Computed values

When a V<sub>Ge</sub><sup>0</sup> center in Cu<sub>2</sub>YBaGe<sub>2</sub> (P-3m1) (24-atom supercell, elemental reference states) is calculated with optB88-vdW (remark: doubtful: it includes the strain energy of another functional's geometry), the ΔE<sub>f</sub> is 2.4 eV. When Ag<sub>3</sub>CuSb<sub>4</sub>S<sub>8</sub> (Pm) is calculated with LDA, the hole effective mass m<sub>h</sub>* harmonically averaged over directions is 1.629 m0. We ran HSE06 on a neutral P vacancy in In4PAs2Sb (P-42m) (32-atom cell) and found that its computed width of the largest electronic gap close to E<sub>F</sub> is 0.498 eV and its computed energy separation between the highest filled and lowest empty states is 0.000 eV. We ran HSE06 on a H<sub>i</sub><sup>0</sup> center in Mg<sub>5</sub>Sr (P6/mmm) (supercell size: 72 atoms) and found that its density of states within about 0.4 eV of the Fermi energy is 0.475 states/eV per atom.